{"compound": "a 4-atom Sn cluster on monolayer 1T-PtSe2", "system": "lowest form found, unreacted with the surface", "method": "r²SCAN+rVV10", "remark": "this method missed its lab check", "energy gain per atom on clustering of isolated adatoms (positive if clustering is favourable) [eV]": 1.00, "detachment energy of one atom to an isolated adatom [eV]": 1.39, "per-atom atomization energy of the supported cluster, to free atoms and the bare surface [eV]": 2.63, "dissociation energy into adsorbed 2-atom and 2-atom clusters [eV]": 1.87}
{"compound": "amorphous In₂O₃", "system": "In atom (bonded to 6 O; 3.54 Å from the defect) at interstitial H (charge -1; as a hydroxyl; nearest metals In at 2.6 Å, In at 2.7 Å, In at 2.7 Å, In at 2.9 Å and In at 3.5 Å)", "method": "LAK on r²SCAN geometries", "remark": "such values missed their lab check, which had only other elements; a learned potential made the glass; it may ionize in a larger cell; metals trap two of the electrons, and in HSE06 such forms are almost never as stable as charge +1; includes a lasting rearrangement of the glass", "¹¹⁵In NMR quadrupolar coupling parameter C_Q [MHz]": 96}
{"compound": "Si-O bond breaking by H2O in the water-solvated Si(OSiH₃)(OH)₂-OH cluster model of SiO₂", "system": "3 further explicit waters, in pure water, associative path", "method": "ωB97M-V/SMD//B3LYP-D4", "remark": "this method missed its lab check; the change with temperature is unreliable", "effective activation Gibbs energy at 80 °C (maximum rise above the lowest preceding minimum, reactants included) [kJ/mol]": 95.8, "log10 of the pseudo-first-order Eyring rate constant per bond in s⁻¹ at 80 °C in pure water": -1.3, "effective activation Gibbs energy at 160 °C (maximum rise above the lowest preceding minimum, reactants included) [kJ/mol]": 111.9, "log10 of the pseudo-first-order Eyring rate constant per bond in s⁻¹ at 160 °C in pure water": -0.5}
{"compound": "hexagonal La2O3", "space_group": "P-3m1", "system": "Ge on La's site, net spin 1 μB at charge 0 and 0 μB at charge -1, in a metastable form at charge -1", "method": "DFT (r2SCAN)", "remark": "one charge is never the lowest (negative U); such values missed their lab check", "E(q = 0, Req of q = -1) − E(q = 0, Req of q = 0) [eV]": 1.56, "Huang–Rhys factor for lattice relaxation after the charge-state change -1 → 0, evaluated in charge state 0": 41, "effective vibrational energy ħΩ of the charge 0 state along the 0/-1 configuration coordinate [meV]": 35, "E(q = -1, Req of q = 0) − E(q = -1, Req of q = -1) [eV]": 1.58, "Huang–Rhys factor for lattice relaxation after the charge-state change 0 → -1, evaluated in charge state -1": 61, "effective vibrational energy ħΩ of the charge -1 state along the 0/-1 configuration coordinate [meV]": 23}
{"compound": "C", "space_group": "Fd3̄m", "system": "Si_C–Hᵢ, net spin 1 μB at charge 0 and 0 μB at charge -1, in a metastable form at charge -1", "method": "HSE06 + one-dimensional multiphonon theory", "remark": "the pair isn't bound at some charges; other routes probably dominate; such values missed their lab check badly, and real capture can be far faster", "electron capture cross-section σn at 300 K via direct multiphonon emission, defect charge q = 0 before capture [cm²]": 4.7e-23, "electron capture cross-section σn at 150 K via direct multiphonon emission, defect charge q = 0 before capture [cm²]": 5.5e-23, "electron capture cross-section σn at 450 K via direct multiphonon emission, defect charge q = 0 before capture [cm²]": 6.9e-23, "electron capture coefficient Cn at 300 K by direct multiphonon capture, initial charge state 0 [cm³/s]": 8e-16, "thermal activation energy of σn near 300 K, electron capture at q = 0 [eV]": 0.01}
{"compound": "amorphous Ga-Zn oxide (Ga:Zn = 1:1)", "system": "O atom (bonded to 2 Ga and 1 Zn; 2.69 Å from the defect) at interstitial H (charge -1; as H on metal; nearest metals Zn at 1.7 Å, Ga at 1.8 Å, Zn at 3.1 Å, Zn at 3.2 Å and Ga at 3.2 Å)", "method": "HSE06 on r²SCAN geometries", "remark": "such values missed their lab check; a learned potential made the glass; usually not the lowest form at this charge", "¹⁷O quadrupolar coupling constant C_Q [MHz]": 4.60}
{"compound": "F-covered AlN(0001) (3 F per 4 topmost Al)", "system": "C atom (bonded to 2 H, C and S) of intact adsorbed EtSH, coverage 1.00 per nm²", "method": "HSE06 ΔSCF on r²SCAN+rVV10 geometries", "remark": "its lab check passed, but had no case like this; the slab has an unscreened polarization field; the slab's own field lowers the top's lines by roughly 0.55 eV against the substrate's; a bond of the surface opens", "BE(C 1s) relative to E_vac of the surface prior to adsorption (single-line experimental calibration) [eV]": 291.92}
{"compound": "vacuum-separated ZrO₂ (111) slab containing 6 cation planes and constructed from the non-centrosymmetric orthorhombic structure (space group Pca2_1)", "system": "polar axis c, with 1 × (OH⁻ added on the positive face and H⁺ added on the negative face), doped with 2 N for O and 1 O vacancy per 46 Å² cell, dopants in the outermost cation layer at the polarization's positive face", "method": "PBEsol on r²SCAN+rVV10 geometries", "remark": "not checked against measurements; includes a lasting rearrangement of the host; sensitive to the arrangement of H", "dopant-induced shift in the vacuum-level step ΔE_vac (P+ surface minus P− surface) [eV]": -0.24}
{"compound": "Sc diffusion along the (10-11)[1-210] symmetric tilt grain boundary in hcp Ru", "method": "DFT (PBEsol)", "remark": "the same calculation in r2SCAN missed its lab check", "migration barrier of the Sc_Ru–V_Ru complex in the [12̄10] direction [eV]": 2.12, "migration barrier of the Sc_Ru–V_Ru complex in the [101̄2̄] direction [eV]": 3.01}
{"compound": "amorphous Ga-Zn oxide (Ga:Zn = 1:2)", "system": "Zn atom (bonded to 4 O at 1.91 to 2.03 Å), defect-free, quenched sample 4", "method": "DFT (r2SCAN)", "remark": "such values missed their lab check; a learned potential made the glass", "⁶⁷Zn NQCC (C_Q) [MHz]": -21.4, "asymmetry parameter η of the electric field gradient tensor": 0.10}
{"compound": "zincblende SiC", "system": "Ni_Si, 3C polytype, charge -1, spin 3/2, about Td symmetry, nucleus: Ni with 4 C at 1.98 Å, part of the defect and with the most spin", "method": "hybrid DFT (HSE06)", "N↑ − N↓ in the atom's Voronoi cell [electrons]": 1.722, "s-projected spin magnetization within the atom's PAW sphere [electrons]": 0.002, "local p-channel spin population (PAW-sphere projection) [electrons]": 0.090, "d-orbital spin population in the atom's PAW sphere [electrons]": 1.491}
{"compound": "bare AlAs (110) surface", "system": "reaction H2Se(g) → SeH* + H* (dissociative adsorption; SeH goes to the Al atom and H to the As atom) at two bonded surface atoms (bare Al and bare As), 1.36 nm² cell", "method": "HSE06-D3(BJ)//r²SCAN+rVV10", "remark": "not checked against measurements", "energy of adsorption of the unreacted species (exothermic taken as negative) [eV]": -1.22, "energy of reaction from isolated reactants to product [eV]": -1.53}
{"compound": "a shorted capacitor of polar (Pca21) ZrO2 (001) between Ti(0001) electrodes", "system": "8 cation planes thick, hcp Ti strained to fit the film, abrupt single-domain model, polarization counted from cubic fluorite", "method": "TASK on r²SCAN+rVV10 geometries", "remark": "not checked against measurements; the film became distorted at an interface", "electric field in the film perpendicular to the interfaces (positive in the polarisation direction) [MV/cm]": -2.2}
{"compound": "rocksalt MgO", "system": "Li_Mg–V_Mg, charge -1, spin 1, about C2v symmetry, nucleus: O with 5 Mg at 1.99 to 2.06 Å, 3.04 Å from the atom with the most spin, mean of 2 alike", "method": "DD-PBE0 on HSE06 geometries", "isotropic part of the ¹⁷O hyperfine tensor [MHz]": -0.97, "electron–nuclear dipolar coupling constant T for ¹⁷O (A∥ = A_iso + 2T) [MHz]": -1.39, "nuclear quadrupole coupling constant of ¹⁷O [MHz]": 1.23, "N↑ − N↓ in the atom's Voronoi cell [electrons]": 0.013}
{"compound": "Cl loss from SiCl₂* to give SiCl* and Cl* on the Si-terminated (110) facet of Mo₃Si already carrying 14.8 Si adatoms per nm²", "system": "1.35 nm² cell", "method": "optB88-vdW//rev-vdW-DF2", "remark": "the same calculation in rev-vdW-DF2 missed its lab check on clean surfaces' barriers; the layer has a lower arrangement that the search missed", "transition-state level on the energy profile, with the gas-phase reactant as zero [eV]": -1.33, "coverage-induced shift of the transition-state energy from its clean-surface value, both relative to the gas phase [eV]": 0.56}
{"compound": "amorphous mixed oxide of indium, gallium and zinc in the atomic proportions 3:1:2", "system": "O atom (bonded to 2 In and 2 Zn; 2.68 Å from the defect) at an O vacancy with one H 3.3 Å away (charge -1; as H on metal; the missing O was bonded to 3 In and 1 Zn; the metals nearest to the vacant site are In at 1.7 Å, In at 2.1 Å, In at 2.5 Å, In at 2.7 Å and Zn at 3.7 Å)", "method": "DFT (r2SCAN)", "remark": "such values missed their lab check; a learned potential made the glass; it may ionize in a larger cell; metals trap two of the electrons, and in HSE06 such forms are almost never as stable as charge +1", "¹⁷O quadrupolar coupling constant C_Q [MHz]": -3.09, "asymmetry parameter η of the electric field gradient tensor": 0.67}
{"compound": "gas-phase dissociation Ni(vtms)(CO)3⁻ (rearranged) → Ni(vtms)(CO)2⁻ + CO", "system": "vtms: vinyltrimethylsilane", "method": "ωB97M-V//ωB97X-D3(BJ)", "remark": "not checked against measurements; the double hybrid and the other functionals disagree", "0 K dissociation energy [eV]": 0.28}
{"compound": "Al₇BN₈", "space_group": "Cm", "system": "Ca_B, an ordered alloy", "method": "r²SCAN with HSE06 band edges + a polaron self-interaction correction", "remark": "this method missed its lab check on levels", "ZPL of the conduction-band-to-defect transition (initial charge state 0) [eV]": 4.13, "Franck–Condon shift for electron capture at charge 0 [eV]": 0.72, "mean energy of the phonons coupled to electron capture by a center of charge 0 [meV]": 82, "Huang–Rhys factor (lower bound) for electron capture in the 0 charge state": 8.8, "classical barrier for nonradiative electron capture in the 0 charge state [eV]": 4.06, "photoluminescence linewidth at 300 K for recombination of a conduction-band electron with the defect in charge state 0 [eV]": 0.60}
{"compound": "ferroelectric LiNbO₃", "system": "Kᵢ", "method": "DD-RSH-CAM", "remark": "a lower state may be missing; the guest may have taken a host atom's site; a further charge may be stable; this method missed its lab check", "maximum stable charge state [e]": 1, "lowest stable charge state [e]": 0.00}
{"compound": "(CH₃)₂NNH₂* dissociation into N(CH₃)₂* and NH₂* on Mo(110) with 10.7 preadsorbed CO per nm²", "system": "1.12 nm² cell", "method": "rev-vdW-DF2", "TS bond distance of the cleaving N–N bond [angstrom]": 2.05, "modulus of the imaginary harmonic frequency of the transition structure on a rigid slab [cm-1]": 388, "net atomic Bader charges summed over the adsorbate in the transition state [e]": -0.13, "ZPE correction to Ea,fwd [eV]": -0.14}
{"compound": "amorphous mixed oxide of indium, gallium and zinc in the atomic proportions 5:1:3", "system": "Zn atom (with a share of the trapped electrons; neighbours O at 2.00, 2.02 and 2.03 Å; nearest metal Ga at 2.46 Å; 1.57 Å from the defect) at an O vacancy (charge 0; the missing O was bonded to 1 In, 1 Ga and 1 Zn; nearest metals Ga at 1.4 Å, Zn at 1.6 Å, In at 2.1 Å, Zn at 3.3 Å and Zn at 3.4 Å)", "method": "LAK on r²SCAN geometries", "remark": "such values missed their lab check; a learned potential made the glass", "⁶⁷Zn NQCC (C_Q) [MHz]": 12.5, "asymmetry parameter η of the electric field gradient tensor": 0.65}
{"compound": "the reaction Hf(CH3O)(MeCp)2(NH)* → Hf(CH3O)(MeCp)2N* + H* on Hf/N-terminated HfN(100)", "method": "harmonic transition-state theory on r²SCAN+rVV10//rev-vdW-DF2", "remark": "the same calculation in rev-vdW-DF2 missed its lab check on barriers", "log10 of the rate constant of the forward reaction in s⁻¹ at 200 °C": -2.7, "log10 of the rate constant of the forward reaction in s⁻¹ at 300 °C": -0.1, "log10 of the rate constant of the forward reaction in s⁻¹ at 400 °C": 1.8, "log10 kb (s⁻¹ per site, unit coverages) at 300 °C": -3.3}
{"compound": "amorphous mixed oxide of indium, gallium and zinc in the atomic proportions 10:1:1", "system": "Ga atom (with a share of the trapped electrons; neighbours O at 1.88, 1.89 and 1.89 Å; nearest metal In at 2.75 Å; 1.5 Å from the defect) at an O vacancy (charge 0; the missing O was bonded to 2 In and 1 Ga; nearest metals Ga at 1.5 Å, In at 1.6 Å, In at 2.3 Å, In at 3.2 Å and In at 3.5 Å)", "method": "DFT (r2SCAN)", "remark": "not checked against measurements; a learned potential made the glass; with the core hole its sign may differ", "Ga 1s XPS binding energy shift (initial-state approximation) referenced to the mean of all Ga sites in the defect-free film [eV]": 0.54, "initial-state Ga 1s core-level binding energy shift relative to the same atom in the defect-free structure [eV]": 0.50}
{"compound": "Ti₂AlC", "space_group": "P6₃/mmc", "system": "interstitial F diffusion, at the highest saddle for diffusion in three dimensions, F next to 6 Ti, host C displaced off the lattice sites", "method": "DFT (r2SCAN)", "partial charge on fluorine from Bader analysis [e]": -0.89, "fluorine atomic volume V from Bader partitioning [Å^3]": 9.3}
{"compound": "H_i in the interface region of HfO₂ on Ga-terminated GaAs(001)", "system": "2.5 Å into the GaAs from interface 2, the lower cation-terminated (001) face of GaAs against HfO2, bonded to 1 As at charge +1, bonded to 1 Ga at charge -1, Fermi level at the VBM of GaAs, against H2 molecules", "method": "DFT (r2SCAN)", "remark": "one site in one model; not checked against measurements", "formation energy, charge state +1 [eV]": 0.63, "formation energy, charge state 0 [eV]": 1.52}
{"compound": "the aqueous cleavage of the Si-Ge bond of Si(OH)F2-GeH3 (a cluster model of SiGe) by F⁻", "system": "3 further explicit waters, etchant at 1 mol/L, associative path", "method": "B3LYP-D4/C-PCM", "remark": "this method missed its lab check; ωB97M-V's barriers for Ge and SiGe are far above those from measured etch rates", "Gibbs energy change at 25 °C on going from the structure at the foot of the ωB97M-V barrier to the one at its top [kJ/mol]": 60.7}
{"compound": "bilayer of a-HfO₂ on top of a-SiO₂", "system": "Hf atom (bonded to 5 O at 1.93 to 2.36 Å; 4.0 Å from the defect's centre; 0.7 Å into the amorphous HfO2 from the interface) at an O vacancy with added H (charge +3; 0.9 Å into the amorphous HfO2 from the interface) in a stack", "method": "HSE06 ΔSCF", "remark": "atoms' shifts narrowly missed their lab check; one small model of the interface; includes a wider rearrangement of the stack; atoms move off their sites; the passivant doesn't stay bonded at the defect; the frozen core made Hf's shifts 21% too large in test molecules", "Hf 4f core-electron binding energy shift (ΔCEBE), zeroed at the interior average of the amorphous HfO₂ film without the defect [eV]": 1.06}
{"compound": "[Mn(C₂H₄NO₂)(OH)(H₂O)₃]⁰(aq)", "system": "distorted octahedral, sextet, ligand bound by 1 amine N and 1 carboxyl O; ligand, in any protonation state: glycinate", "method": "B3LYP-D4/C-PCM with no outer waters", "highest ν_harm [cm-1]": 3840}
{"compound": "YAl3N4", "space_group": "Cm", "system": "K on Y's site, an ordered alloy", "method": "r²SCAN with HSE06 band edges", "remark": "the host's gap may be too narrow", "E(1+/0) - E_VBM [eV]": 1.14, "E_CBM - E(1+/0) [eV]": 2.57, "E(0/1-) - E_VBM [eV]": 1.54, "E_CBM - E(0/1-) [eV]": 2.17, "E(1-/2-) - E_VBM [eV]": 1.99, "E_CBM - E(1-/2-) [eV]": 1.72}
{"compound": "WF₆* → WF₅* + F* on tetragonal WSi₂(112), Si-terminated, 3.2 N(CH₃)₂ nm⁻² precoverage", "system": "1.24 nm² cell", "method": "rev-vdW-DF2", "remark": "this method missed its lab check on clean surfaces' barriers; any barrier to entering the layer is left out", "transition-state level on the energy profile, with the gas-phase reactant as zero [eV]": -0.71}
{"compound": "Zn on In's site with added H near the interface of amorphous HfO2 on amorphous In2O3", "system": "3.1 Å into the amorphous In2O3 from interface 1", "method": "hybrid DFT (HSE06)", "remark": "one site in one model; includes a wider rearrangement of the stack; not checked against measurements", "binding energy of H relative to interstitial H at 4.9 Å into the amorphous In₂O₃, positive for bound, EF at the a-In₂O₃ VBM [eV]": -0.31, "binding energy of H relative to interstitial H at 4.9 Å into the amorphous In₂O₃, positive for bound, EF at the a-In₂O₃ midgap [eV]": 0.26}
{"compound": "TaCl₅* → TaCl₄* + Cl* over Al-terminated Al₃Ta(110) in the presence of 3.6 CH₃CH(CH₂)CH₃ per nm²", "system": "1.4 nm² cell", "method": "rev-vdW-DF2", "remark": "the layer rearranges into a higher form than its reference, and a lower one may exist", "Ta–Cl distance in the transition state, breaking bond [angstrom]": 3.30, "modulus of the imaginary harmonic frequency of the transition structure on a rigid slab [cm-1]": 6, "net atomic Bader charges summed over the adsorbate in the transition state [e]": -1.99, "ZPE correction to Ea,fwd [eV]": -0.01}